First-principles data

crystal & space group & method & remark & highest phonon wavenumber at q = 0 (without LO–TO splitting) [cm-1] \\
\hline
CCrMoN & P3m1, No. 156 & PBE & doubtful; without LO-TO splitting & 688 \\
AsBInP & P3m1, No. 156 & PBEsol & without LO-TO splitting & 693 \\
GaInSSe & R3m, No. 160 & PBE+D3(BJ) & without LO-TO splitting & 294 \\
YSc2InN4 & C2/m & PBEsol & without LO-TO splitting & 594 \\
barium strontium fluoride BaSrF$_{4}$ & R$\bar{3}$m, No. 166 & PET-MAD-S 1.6 (machine-learned potential) & without LO-TO splitting & 305 \\
ScTaC2 & R-3m & PET-OMat-S (machine-learned potential) & without LO-TO splitting & 706 \\
TiWTe8 & P422 & PET-MAD-S 1.6 (machine-learned potential) & without LO-TO splitting & 235 \\
HfZrSn2S8 & Pm & SevenNet-0+D3(BJ) (machine-learned potential) & without LO-TO splitting & 323 \\
KYAl$_{8}$ intermetallic & C2/m, No. 12 & PET-OMat-S (machine-learned potential) & without LO-TO splitting & 379 \\
nickel indium antimonide Ni$_{3}$In$_{2}$Sb$_{2}$ & Cm, No. 8 & MACE-MPA-0 (machine-learned potential) & without LO-TO splitting & 216 \\
AgAl$_{6}$ intermetallic & R$\bar{3}$, No. 148 & PET-MAD-S 1.6 (machine-learned potential) & without LO-TO splitting & 323 \\
tungsten molybdenum silicide W$_{2}$MoSi$_{6}$ & C222, No. 21 & MACE-MPA-0 (machine-learned potential) & without LO-TO splitting & 430 \\
Pd2Au3Ag & C2/m & EAM (force field) & without LO-TO splitting & 167 \\
Mn2SiGe & P21 & PET-OMat-S (machine-learned potential) & without LO-TO splitting & 404 \\
AsNbPTa & Imm2, No. 44 & PBEsol & without LO-TO splitting & 383 \\
AlClCuN & P3m1, No. 156 & PBE & without LO-TO splitting & 679 \\